- gaseous iPrCpH, name: 1-isopropylcyclopentadiene: binary-encounter-Bethe (BEB) theory on G0W0 levels//ωB97X-D3(BJ) (remark: not checked against measurements) total cross section for ionization by electron impact at 70 eV 21.2 Å², total cross section for ionization by electron impact at 100 eV 20.5 Å², total cross section for ionization by electron impact at 200 eV 16.1 Å², total cross section for ionization by electron impact at 500 eV 9.33 Å², total cross section for ionization by electron impact at 1000 eV 5.63 Å²
- gaseous SiCl2(NHMe2), name: dichloro(dimethylamine)silicon: binary-encounter-Bethe (BEB) theory on G0W0 levels//ωB97X-D3(BJ) (remark: not checked against measurements) total cross section for ionization by electron impact at 70 eV 19.3 Å², total cross section for ionization by electron impact at 100 eV 18.4 Å², total cross section for ionization by electron impact at 200 eV 14.1 Å², total cross section for ionization by electron impact at 500 eV 8.07 Å², total cross section for ionization by electron impact at 1000 eV 4.84 Å²